Computed values

Formula	Space group	measured	Method	Remark	Result
C18H10N4O4Zn	P-1	-	r2SCAN+rVV10	-	electron effective mass 5.20 m_e
Bi2Si3O9	P6_3/m	-	r2SCAN shifted to the HSE06 gap	-	refractive index at long wavelengths 1.83; electronic permittivity 3.34; refractive index at 589 nm 1.86; birefringence at long wavelengths 0.035; birefringence at 589 nm 0.039; Abbe number 40
Ag2InSe2S	Cc	-	r2SCAN+rVV10	metallic, and in good metals electrons carry most of the heat	bulk over shear modulus 7.00; longitudinal sound speed 3.50 km/s; transverse sound speed 1.21 km/s; mean sound speed 1.38 km/s; Debye temperature 139 K; minimum lattice thermal conductivity 0.38 W/(m K)
Y2Co	Pnma	-	DFT-r2SCAN	-	states at the Fermi level 1.07 per eV per atom
La2RhAu3Ge4	P-4m2	-	DFT-r2SCAN	-	interband ε2 (0.5 eV) 64; interband ε2 (0.75 eV) 38; interband ε2 (1 eV) 23; interband ε2 (1.25 eV) 19; interband ε2 (1.5 eV) 21; interband ε2 (2 eV) 16
SmBiO2Br2	P4mm	-	r2SCAN+rVV10	-	nearest neighbours (Bi–O) 2.31 Å; nearest neighbours (Sm–O) 2.31 Å; nearest neighbours (Sm–Br) 3.15 Å; nearest neighbours (Bi–Br) 3.22 Å
HgS	Pmmn	HgS (cinnabar): bulk modulus = 19.4 GPa (isothermal, powder XRD); HgS (cinnabar, P3121): density = 8.2 g/cm³ (calculated from X-ray cell)	r2SCAN+rVV10	-	shear modulus 9.2 GPa; Young's modulus 24.8 GPa; Poisson ratio 0.35; density 7.68 g/cm³; hydrostatic bulk modulus 22.6 GPa; universal anisotropy index 2.1
Ti4MnRh	P4/mmm	-	DFT-r2SCAN	-	field gradient Vzz (Mn) 1.39 ×10²¹ V/m²; field gradient's asymmetry (Mn) 0.00; quadrupole coupling size (Mn) 11.1 MHz; highest NQR line (Mn) 3.32 MHz; field gradient Vzz (Rh) -1.39 ×10²¹ V/m²; field gradient's asymmetry (Rh) 0.00
La3Al4Sn2	C2/m	-	DFT-r2SCAN	-	states at the Fermi level per eV per atom of its element (La 5d) 0.64; states at the Fermi level per eV per atom of its element (La 4f) 0.056; states at the Fermi level per eV per atom of its element (Al 3p) 0.16; states at the Fermi level per eV per atom of its element (Sn 5s) 0.014; states at the Fermi level per eV per atom of its element (Sn 5p) 0.097
Rb2BeGeSe4	Fddd	-	r2SCAN+rVV10	-	quadrupole coupling size (Be) 0.062 MHz; highest NQR line (Be) 0.033 MHz; field gradient Vzz (Ge) -0.21 ×10²¹ V/m²; field gradient's asymmetry (Ge) 0.67; quadrupole coupling size (Ge) 0.974 MHz; highest NQR line (Ge) 0.156 MHz
K2YGaCl6	R3	-	r2SCAN+rVV10	-	formation energy -2.2 eV/atom
Cs2Au2ZrTe4	C222	-	r2SCAN+rVV10	-	hole mass (along b) 0.58 m_e; hole mass (along a) 1.1 m_e; hole mass (along c) 1.7 m_e